Simulation summary

## (110) orthorhombic AgHgVO₄ surface in Imma
r2SCAN meta-GGA results
ionization energy: 6.29 eV

## tetragonal ordered ScAs₀.₅P₀.₅ in I4₁/amd
r2SCAN meta-GGA results
D_calc: 4.13 g/cm3
formation energy with respect to competing phases: 7 meV/atom
atomisation energy per atom: 5.21 eV/atom
DOS at EF: 0.11 per eV per atom

## (101̄0) hexagonal CoAl₃ surface in P6₃/mmc, no spin
r2SCAN meta-GGA results
E_surf: 1.50 J/m²

## BaSi2O5 in Pnma
r2SCAN meta-GGA results
D_calc: 3.76 g/cm3
formation energy with respect to competing phases: -8 meV/atom
atomisation energy per atom: 6.37 eV/atom
expt.: density = 3.7 g/cm³ (orthorhombic, 298 K)

## trigonal Rh₂In₂Sn in P3m1
DFT (PBEsol) results
ΔEf: -0.41 eV/atom

## Nb3Ge in P42/n
r2SCAN meta-GGA results
bulk modulus B: 185 GPa

## tetragonal Ba₅Sc₂Hf₂O₁₁F₂ in I4/mmm
r2SCAN meta-GGA results
magnetic moment: 0.00 μB per atom

## (110) cubic Co₃CdN surface in Pm3̄m
r2SCAN meta-GGA results
work function: 4.47 eV